Simulation summary

crystal  symmetry  case  method  result
TiSi2  #70  S(i) migration, between jumps S replaces a lattice Si and forces it out, taken at the rate-limiting saddle for 3D migration, where S adjoins 4 Si and 5 Ti and host Si lies off the regular sites  r2SCAN  shortest S-Si distance 2.27 Å; shortest S-Ti distance 2.42 Å; distance of S from the nearest ideal Si site (a vacated one) 1.36 Å; length of S's hop 1.84 Å
RuSi  #221  S(i) migration, S surrounded by 3 Si and 2 Ru at the rate-determining saddle point for three-dimensional diffusion  r2SCAN  shortest S-Si distance 2.02 Å; shortest S-Ru distance 2.08 Å; distance of S from the nearest ideal Si site 1.54 Å; length of S's hop 1.67 Å